Simulation summary

Task: estimate the PET-OMAD-S (machine-learned potential) result for the (001) surface of VCuAl (space group P4/nmm) (8.4 Å film).
Answer: surface formation energy 1.73 J m⁻²

Q: What does mBEEF give for a (110)-oriented surface of AlMn (space group #221) (6.2 Å film) (remark: doubtful: it includes the strain energy of another functional's geometry)?
A: The surface formation energy is 1.45 J m⁻².

Q: What does HSEsol give for the (100) surface of YScGa (space group P4/nmm) (10.6 Å film) (remark: doubtful: it includes the strain energy of another functional's geometry)?
A: The surface formation energy is 1.37 J m⁻².

Task: estimate the r²SCAN+D3(BJ) result for a (001)-oriented surface of N3YZr2 (space group #139) (20.9 Å film).
Answer: surface formation energy 2.05 J m⁻²

Task: estimate the SCAN result for a (010)-oriented surface of Ag2RaS4Sn (space group #23) (14.5 Å film) (remark: doubtful: it includes the strain energy of another functional's geometry).
Answer: surface formation energy 0.30 J m⁻²

Task: estimate the HSE06 result for a (0001)-oriented surface of Ag3In (space group #194) (9.5 Å film) (remark: doubtful: it includes the strain energy of another functional's geometry).
Answer: surface formation energy 0.70 J m⁻²

Task: estimate the vdW-DF-cx result for a (11-20)-oriented surface of CoGe2PdSi2 (space group #160) (4.0 Å film) (remark: doubtful: it includes the strain energy of another functional's geometry).
Answer: surface formation energy 1.29 J m⁻²

Q: What does r2SCAN give for a (100)-oriented surface of InN3Sc2 (space group #129) (9.6 Å film)?
A: The surface formation energy is 2.47 J m⁻².

Task: estimate the LDA result for the (010) surface of Cd2ZnSe3 (space group Imm2) (18.9 Å film) (remark: doubtful: it includes the strain energy of another functional's geometry).
Answer: surface formation energy 0.44 J m⁻²

Task: estimate the HSE06 result for a (11-20)-oriented surface of GeO6SiSn (space group #149) (4.8 Å film).
Answer: surface formation energy 1.40 J m⁻²

Q: What does PBEsol give for a (100)-oriented surface of CuLaPdSn2 (space group #129) (6.7 Å film)?
A: The surface formation energy is 1.18 J m⁻².

Q: What does PBEsol give for the (110) surface of La4Sc (space group I4/mmm) (5.1 Å film)?
A: The surface formation energy is 0.89 J m⁻².